Simulation summary

When intermetallic TiPtZn2 [Cmcm] is calculated with r2SCAN, the shear modulus G is 37 GPa and the modulus of elasticity is 103 GPa.

We ran r2SCANh on Cd12Zn3SnS16 [I-43m] (no spin) and found that its volume per atom is 24.5 Å3/atom.

When TiTa3B4 [Pmm2] is calculated with r2SCAN, the shear modulus G is 222 GPa and the modulus of elasticity is 527 GPa.

We ran r2SCAN on the (111) surface of half-Heusler TiCoSb [F-43m] (no spin) (remark: may be polar) and found that its surface formation energy is 1.97 J m⁻².

We ran HSE06 on AsPPt [P213] and found that its computed band-gap energy is 1.12 eV.

We ran r2SCAN on antiperovskite Co3NZn and found that its enthalpy of formation is -0.05 eV per atom.

We ran derived from HSE06, and from the study of doping limits (r2SCAN, against HSE06's band edges) on CuHg2BSe4 [I-4] and found that its doping-limit window width is 0.49 eV.

When Y2InSe (yttrium indium selenide) [P63/mmc] is calculated with r2SCAN+rVV10 (remark: with most of the surface rearranged), the proportion of the equilibrium crystal habit covered by {0001} faces is 0.6 %.

We ran r2SCAN+rVV10 on the (001) face of Ag2SiTe4Zn [I-42m] (remark: may be polar) and found that its surface formation energy is 0.92 J m⁻².

We ran r2SCAN on Li2FePd3 [Cmmm] and found that its magnetic moment per atom is 0.67 μB/atom.

When GeHfO4 [I41/amd] (ion: Cu, by: interstitial, directions: 1) is calculated with r2SCAN (on a learned potential's structures, which DFT didn't relax again where its forces were small, with any size correction from that potential's own relaxations), the copper interstitial migration energy along the most favorable pathway is 0.11 eV.

When Bi2O2Sr2Te3 [C2/m] is calculated with HSE06+D3, the computed band-gap energy is 1.07 eV.

When BeP4Si2Zn [I-4] is calculated with r2SCAN, the enthalpy of formation is -0.42 eV per atom.

As measured, AsBO4 (P3121) has a density of 4.004 g/cm³ (high-pressure trigonal, quartz type, calculated from X-ray cell). We ran r2SCAN on α-quartz-type AsBO4 and found that its D_calc is 4.00 g/cc, its formation energy with respect to competing phases is 30 meV per atom and its cohesive energy is 5.20 eV per atom.

When intermetallic La3Cu4 [Immm] is calculated with r2SCAN (remark: the magnetic order is undecided), the maximum local magnetic moment is 0.11 μB, the magnetic polarization J is 0.04 T and the magnitude of the spin polarisation of the Fermi-level density of states is 13 %.

When intermetallic Y10Pb3Sn3 [P-62m] is calculated with r2SCAN, the shear modulus G is 46 GPa and the modulus of elasticity is 112 GPa.